Simulation summary

Crystal  Case  Method  Remark  Result  observed
palladium on 6H-SiC(0001)  -  r2SCAN with HSE06 band edges  this method failed its lab check  electron barrier 1.50 eV; hole barrier 1.41 eV  Pd on SiC (6H): Schottky barrier for electrons = 1.35 eV ((0001) face, 298 K, n-type, extrapolated to ideality factor 1)
film of tetragonal Sr2Nb5O9(001) on cubic cuprous oxide (110)  -  r2SCAN+rVV10 with HSE06 band edges  this method failed a lab check: a barrier's change between two metals on one substrate  electron barrier 0.31 eV; hole barrier 1.64 eV  -
VNi3 on diamond(100)  -  r2SCAN with HSE06 band edges  this method failed its lab check  electron barrier 4.34 eV; hole barrier 0.96 eV  -
film of tetragonal niobium phosphide (101) on cubic zinc aluminate (110)  -  r2SCAN+rVV10 with HSE06 band edges  this method failed a lab check: a barrier's change between two metals on one substrate  electron barrier 2.41 eV; hole barrier 3.63 eV  -
VRh on c-BN(001)  -  r2SCAN with HSE06 band edges  this method failed its lab check  electron barrier 3.41 eV; hole barrier 2.37 eV  -
film of hexagonal YCo5(0001) on rhombohedral magnesium titanate (0001)  -  r2SCAN+rVV10 with HSE06 band edges  this method failed a lab check: a barrier's change between two metals on one substrate  electron barrier 1.08 eV; hole barrier 4.19 eV  -
amorphous Ca0.8Ta0.2O1.3 in contact with gallium nitride  -  r2SCAN with hybrid band edges  a learned potential made the glass; this method failed a lab check: barrier for electrons  electron barrier 1.657 eV  -
film of trigonal nickel ditelluride (0001) on triclinic HZO(101) [baddeleyite (-101)]  -  r2SCAN+rVV10 with HSE06 band edges  this method failed a lab check: a barrier's change between two metals on one substrate  electron barrier 2.55 eV; hole barrier 2.81 eV  -
Pm-3m ZrRh3(110) on F-43m BeTe(110)  -  r2SCAN+rVV10 with HSE06 band edges  this method failed a lab check: a barrier's change between two metals on one substrate  electron barrier 1.45 eV; hole barrier 0.93 eV  -
film of cubic chromium(110) on tetragonal lead titanate (210)  -  r2SCAN+rVV10 with HSE06 band edges  this method failed a lab check: a barrier's change between two metals on one substrate  electron barrier 0.30 eV; hole barrier 2.56 eV  -
film of cubic YRh2(110) on orthorhombic Ba2ZnBi2(011)  -  r2SCAN+rVV10 with HSE06 band edges  this method failed a lab check: a barrier's change between two metals on one substrate  electron barrier 0.38 eV; hole barrier -0.35 eV  -
film of tetragonal copper dialuminide (110) on rhombohedral aluminum fluoride (0001)  -  r2SCAN+rVV10 with HSE06 band edges  this method failed a lab check: a barrier's change between two metals on one substrate  electron barrier 2.06 eV; hole barrier 8.68 eV  -
platinum(111)/silicon nitride (0001) (β-silicon nitride type) interface  -  r2SCAN+rVV10 with HSE06 band edges  -  electron barrier 4.17 eV  -
film of cubic yttrium antimonide (100) on tetragonal CsAgO(110)  -  r2SCAN+rVV10 with HSE06 band edges  this method failed a lab check: a barrier's change between two metals on one substrate  electron barrier 0.45 eV; hole barrier 2.29 eV  -
film of hexagonal nickel arsenide (10-10) on cubic indium phosphide (110)  -  r2SCAN+rVV10 with HSE06 band edges  this method failed a lab check: a barrier's change between two metals on one substrate  electron barrier 0.39 eV; hole barrier 0.99 eV  -
tin on N-terminated diamond(111)  -  r2SCAN with HSE06 band edges  this method failed its lab check  electron barrier 1.03 eV; hole barrier 4.26 eV  -
ScRu on gallium arsenide (100)  -  r2SCAN with HSE06 band edges  this method failed its lab check  electron barrier 0.28 eV; hole barrier 0.95 eV  -
YPb3 on zinc oxide (10-10)  -  r2SCAN with HSE06 band edges  this method failed its lab check  electron barrier -0.43 eV; hole barrier 2.92 eV  -
P63/mmc VP(10-10) on F-43m InAs(100)  -  r2SCAN+rVV10 with HSE06 band edges  this method failed a lab check: a barrier's change between two metals on one substrate  electron barrier -0.47 eV; hole barrier 0.76 eV  -
Ni substituting for W at the WSi2(110)/Si(111) interface  incorporated dose: 1.95x10^14 at/cm2  DFT (r2SCAN)  another sort of site lies lower; a lone dopant may differ; an idealized interface; this method failed its lab check  electron barrier 0.33 eV; hole barrier 0.45 eV  -
film of tetragonal BaNb4O6(001) on tetragonal lanthanum fluorosulfide (001)  -  r2SCAN+rVV10 with HSE06 band edges  this method failed a lab check: a barrier's change between two metals on one substrate  electron barrier -0.29 eV; hole barrier 2.64 eV  -
Fm-3m Ir(111) on Pn-3m SiC2N4(111)  -  r2SCAN+rVV10 with HSE06 band edges  this method failed a lab check: a barrier's change between two metals on one substrate  electron barrier 2.96 eV; hole barrier 2.60 eV  -
Au3Cu on 3C-SiC(110)  -  r2SCAN with HSE06 band edges  this method failed its lab check  electron barrier 0.62 eV; hole barrier 1.60 eV  -
film of hexagonal dysprosium(10-10) on tetragonal potassium tetrafluoroaluminate (001)  -  r2SCAN+rVV10 with HSE06 band edges  this method failed a lab check: a barrier's change between two metals on one substrate; 4f levels left out  electron barrier 1.93 eV; hole barrier 7.77 eV  -